Calculated properties

crystal  system  theory  remark  minimum eigenvalue of the elastic dipole tensor P(q = -1), electron chemical potential at the VBM (positive for a defect that expands the host) [eV]  intermediate principal value of the elastic dipole tensor (positive = expansive) for charge state -1, Fermi level at the VBM [eV]  P1 in the -1 charge state for EF = Ev (elastic dipole principal values ordered P1 ≥ P2 ≥ P3, positive for dilatation of the crystal) [eV]
monoclinic HfO₂  nitrogen–tin defect pair (N_{O}–Sn_{Hf}), minimum-energy configuration at every charge state  DD-r2SCAN  not checked against measurements  -1.3  5.0  9.5